Relaxed structures from a DFT study of these cases:
- the sublimation Ga2(C12H27O4Si)2(Me)4(s) → Ga2(C12H27O4Si)2(Me)4(g) (C12H27O4Si has SMILES CC(C)(C)O[Si]([O-])(OC(C)(C)C)OC(C)(C)C); molecular crystal, hypothetical packing copied from the Al analogue
- the sublimation 1/2 Ga2(C12H27O4Si)2(Me)4(s) → GaC14H33O4Si(g) (C12H27O4Si has SMILES CC(C)(C)O[Si]([O-])(OC(C)(C)C)OC(C)(C)C); molecular crystal, hypothetical packing copied from the Al analogue
- solid Ga2(C12H27O4Si)2(Me)4 (C12H27O4Si has SMILES CC(C)(C)O[Si]([O-])(OC(C)(C)C)OC(C)(C)C); molecular crystal, hypothetical packing copied from the Al analogue
- gaseous Ga2(C12H27O4Si)2(Me)4 (C12H27O4Si has SMILES CC(C)(C)O[Si]([O-])(OC(C)(C)C)OC(C)(C)C); hypothetical packing copied from the Al analogue
- gaseous GaC14H33O4Si, the monomer of Ga2(C12H27O4Si)2(Me)4 (C12H27O4Si has SMILES CC(C)(C)O[Si]([O-])(OC(C)(C)C)OC(C)(C)C); hypothetical packing copied from the Al analogue

They can include metastable forms, forms that only their symmetry keeps from distorting, and reference structures, such as a clean host or a free molecule. Many lattices were held, and may come from another functional.

The crystal (GaC14H33O4Si), relaxed in rev-vdW-DF2 with the lattice free:
{"group": "Pnn2", "cell": {"a": 14.33, "b": 14.625, "c": 9.22}, "sites": [["C", "4c", 0.0377, 0.3752, 0.2497], ["C", "4c", 0.0825, 0.902, 0.4206], ["C", "4c", 0.107, 0.6415, 0.7074], ["C", "4c", 0.1134, 0.0733, 0.8161], ["C", "4c", 0.1136, 0.8476, 0.0458], ["C", "4c", 0.1151, 0.3072, 0.2854], ["C", "4c", 0.1172, 0.2869, 0.448], ["C", "4c", 0.1173, 0.2434, 0.8584], ["C", "4c", 0.1434, 0.5575, 0.9384], ["C", "4c", 0.1728, 0.1543, 0.8661], ["C", "4c", 0.1739, 0.5748, 0.7822], ["C", "4c", 0.1795, 0.4847, 0.6988], ["C", "4c", 0.2092, 0.3431, 0.232], ["C", "4c", 0.2386, 0.6613, 0.2751], ["Ga", "4c", 0.0622, 0.9168, 0.2101], ["H", "4c", 0.0161, 0.9107, 0.479], ["H", "4c", 0.0304, 0.6515, 0.2853], ["H", "4c", 0.0347, 0.388, 0.132], ["H", "4c", 0.0364, 0.6117, 0.7024], ["H", "4c", 0.0488, 0.2608, 0.4835], ["H", "4c", 0.0505, 0.0663, 0.8835], ["H", "4c", 0.0507, 0.4407, 0.3052], ["H", "4c", 0.0548, 0.2404, 0.9276], ["H", "4c", 0.0748, 0.5235, 0.9408], ["H", "4c", 0.0899, 0.7761, 0.0541], ["H", "4c", 0.0907, 0.8756, 0.941], ["H", "4c", 0.0916, 0.0828, 0.7023], ["H", "4c", 0.095, 0.2562, 0.746], ["H", "4c", 0.1026, 0.706, 0.7686], ["H", "4c", 0.1101, 0.4522, 0.6953], ["H", "4c", 0.111, 0.8341, 0.4475], ["H", "4c", 0.1306, 0.6562, 0.5962], ["H", "4c", 0.1316, 0.9545, 0.4597], ["H", "4c", 0.1334, 0.3492, 0.5099], ["H", "4c", 0.138, 0.6224, 0.9981], ["H", "4c", 0.1535, 0.0093, 0.8235], ["H", "4c", 0.1607, 0.3014, 0.8943], ["H", "4c", 0.1707, 0.2349, 0.4715], ["H", "4c", 0.1904, 0.8478, 0.0484], ["H", "4c", 0.1943, 0.5134, 0.9944], ["H", "4c", 0.1953, 0.7189, 0.3125], ["H", "4c", 0.1975, 0.5978, 0.2843], ["H", "4c", 0.2032, 0.4964, 0.5867], ["H", "4c", 0.208, 0.3537, 0.1137], ["H", "4c", 0.2248, 0.4092, 0.2841], ["H", "4c", 0.2278, 0.437, 0.7529], ["H", "4c", 0.2341, 0.7954, 0.7587], ["H", "4c", 0.2441, 0.1721, 0.6601], ["O", "4c", 0.0718, 0.0518, 0.1738], ["O", "4c", 0.0903, 0.223, 0.2111], ["O", "4c", 0.2053, 0.1387, 0.0136], ["O", "4c", 0.2338, 0.116, 0.2924], ["Si", "4c", 0.152, 0.1319, 0.1706]]}

A free molecule (28 C, 2 Ga, 66 H, 8 O and 2 Si atoms), relaxed in rev-vdW-DF2:
106
pbc="F F F"
H 2.898 4.579 1.448
H 4.667 4.339 1.547
H 3.557 3.063 2.126
H 4.67 1.378 0.619
H 5.784 2.604 -0.05
H 4.733 1.654 -1.144
H 3.04 5.022 -1.041
H 3.808 3.823 -2.119
H 4.809 4.791 -1.006
H 0.136 4.112 0.296
H -0.896 5.464 -0.244
H 0.834 5.431 -0.683
H -0.821 4.473 -3.905
H 0.326 5.608 -3.139
H -1.421 5.721 -2.776
H -1.527 2.482 -0.801
H -1.884 2.632 -2.542
H -2.527 3.84 -1.394
H 4.547 0.549 -4.002
H 3.6 0.034 -5.428
H 3.352 -0.77 -3.851
H 2.041 3.317 -4.337
H 2.766 2.472 -5.738
H 3.786 2.918 -4.345
H 0.89 -0.262 -3.923
H 1.055 0.57 -5.49
H 0.32 1.43 -4.11
H -3.45 -4.183 -1.434
H -2.658 -5.778 -1.598
H -1.827 -4.302 -2.17
H 0.176 -4.849 -0.742
H -0.604 -6.314 -0.081
H -0.006 -5.039 1.025
H -3.741 -4.52 1.058
H -2.324 -4.886 2.082
H -2.955 -6.119 0.959
H -3.858 -1.446 -0.202
H -5.45 -0.919 0.405
H -4.849 -2.555 0.784
H -4.367 -0.758 4.036
H -5.097 -2.191 3.26
H -5.778 -0.565 2.957
H -2.812 0.626 0.911
H -3.011 0.875 2.665
H -4.4 1.121 1.569
H 1.075 -4.575 3.86
H 1.306 -3.548 5.304
H 1.934 -3.016 3.717
H -2.338 -3.104 4.345
H -1.259 -3.552 5.7
H -1.4 -4.627 4.285
H 0.665 -0.852 3.884
H -0.017 -1.313 5.463
H -1.113 -0.862 4.13
H 2.974 -0.498 0.604
H 2.127 -1.525 1.792
H 2.986 -0.051 2.333
H 0.588 2.786 2.445
H -0.482 1.598 3.235
H -1 2.39 1.724
H 1.407 -2.64 -0.715
H 2.067 -1.479 -1.898
H 0.93 -2.754 -2.432
H -2.529 -1.396 -2.396
H -1.775 0.019 -3.178
H -2.641 0.217 -1.632
O 2.403 2.546 -0.144
O 0.703 3.2 -2.213
O 2.554 1.367 -2.541
O -1.632 -3.097 0.124
O -2.729 -1.749 2.264
O -0.388 -2.919 2.486
O 0.547 0.915 -0.731
O -0.666 -0.83 0.734
C 3.706 3.837 1.357
C 4.789 2.144 -0.161
C 3.843 4.274 -1.117
C -0.06 4.807 -0.533
C -0.594 5.025 -2.98
C -1.663 3.198 -1.624
C 3.561 0.194 -4.34
C 2.785 2.567 -4.641
C 1.101 0.709 -4.398
C -2.486 -4.711 -1.388
C -0.485 -5.227 0.053
C -2.773 -5.041 1.09
C -4.551 -1.504 0.65
C -4.846 -1.128 3.118
C -3.507 0.504 1.755
C 1.106 -3.536 4.222
C -1.38 -3.574 4.606
C -0.17 -1.375 4.374
C 3.694 3.205 -0.034
C -0.408 4.051 -1.817
C 2.484 1.218 -3.987
C -1.845 -4.529 -0.013
C -3.904 -0.963 1.926
C -0.221 -2.838 3.93
C 2.376 -0.486 1.527
C -0.135 1.977 2.261
C 1.173 -2.055 -1.617
C -1.99 -0.455 -2.208
Ga 0.724 0.543 1.229
Ga -0.322 -0.831 -1.239
Si 1.536 2.018 -1.437
Si -1.368 -2.138 1.432

A free molecule (14 C, 1 Ga, 33 H, 4 O and 1 Si atoms), relaxed in rev-vdW-DF2:
53
pbc="F F F"
H -4.106 0.111 2.041
H -3.209 1.384 1.154
H -3.42 1.495 2.922
H -1.936 -1.959 4.157
H -0.323 -1.213 4.326
H -0.611 -2.426 3.054
H -1.173 -3.534 0.401
H -2.554 -3.689 -0.723
H -2.75 -2.8 0.81
H -3.566 -0.77 -0.449
H -3.344 -1.564 -2.032
H -2.529 -0.007 -1.686
H 0.275 -2.511 -1.409
H -0.291 -1.069 -2.298
H -1.066 -2.651 -2.582
H 1.472 -1.428 2.133
H 3.041 -2.243 1.911
H 1.72 -2.53 0.745
H 4.041 -0.224 -1.124
H 3.277 -1.837 -1.147
H 4.605 -1.494 0.001
H 2.517 0.879 2.122
H 3.642 1.34 0.808
H 4.132 0.116 2.01
H -1.721 2.739 -2.788
H -0.794 4.255 -2.597
H -1.784 3.633 -1.243
H 1.78 1.465 -2.346
H 1.384 2.964 -3.241
H 0.376 1.505 -3.45
H 0.213 3.593 0.329
H 1.222 4.279 -0.979
H 1.718 2.771 -0.17
O -0.058 0.875 1.77
O -0.994 -0.905 0.327
O 1.602 -0.034 -0.24
O -0.512 1.353 -0.95
Ga -1.555 -0.153 2.353
C -3.251 0.801 2.085
C -1.063 -1.587 3.603
C -2.051 -3.015 -0.013
C -2.842 -0.967 -1.254
C -0.613 -2.004 -1.815
C 2.199 -1.77 1.382
C 3.719 -1.068 -0.495
C 3.282 0.503 1.427
C -1.132 3.343 -2.081
C 0.959 2.091 -2.722
C 0.85 3.343 -0.533
C -1.631 -1.725 -0.711
C 2.698 -0.596 0.539
C 0.061 2.539 -1.568
Si 0.093 0.397 0.235

A free molecule (14 C, 1 Ga, 33 H, 4 O and 1 Si atoms), relaxed in rev-vdW-DF2:
53
pbc="F F F"
H -3.159 -3.241 1.269
H -2.56 -2.645 -0.301
H -4.156 -2.112 0.319
H -2.42 1.425 2.615
H -2.569 0.129 3.826
H -3.961 0.533 2.787
H 2.524 -2.026 0.567
H 3.011 -3.444 -0.394
H 1.375 -3.37 0.328
H 0.385 -3.794 -1.972
H 2 -3.805 -2.742
H 0.741 -2.674 -3.317
H 2.99 -0.411 -1.345
H 2.293 -0.722 -2.959
H 3.589 -1.78 -2.332
H 2.005 -0.405 2.673
H 3.103 0.904 3.201
H 3.476 -0.022 1.722
H 2.183 3.21 0.319
H 3.559 2.073 0.316
H 3.232 3.075 1.76
H 0.069 1.213 2.707
H 0.118 2.698 1.707
H 1.129 2.572 3.17
H -3.829 1.24 -0.306
H -3.605 -0.022 -1.555
H -3.822 1.686 -2.032
H -0.119 1.019 -2.519
H -1.615 1.523 -3.352
H -1.404 -0.175 -2.824
H -1.966 2.891 0.168
H -1.899 3.375 -1.55
H -0.425 2.781 -0.735
O -0.331 -1.116 1.541
O 0.463 -1.314 -1.12
O 1.338 0.723 0.316
O -1.375 0.323 -0.179
Ga -2.222 -0.872 1.499
C -3.124 -2.367 0.601
C -2.865 0.44 2.812
C 2.167 -2.778 -0.154
C 1.164 -3.163 -2.426
C 2.696 -1.2 -2.052
C 2.66 0.408 2.323
C 2.765 2.511 0.939
C 0.72 2.008 2.317
C -3.371 1.018 -1.283
C -1.209 0.874 -2.561
C -1.516 2.656 -0.809
C 1.639 -2.111 -1.425
C 1.86 1.411 1.491
C -1.86 1.228 -1.226
Si 0.128 -0.377 0.179
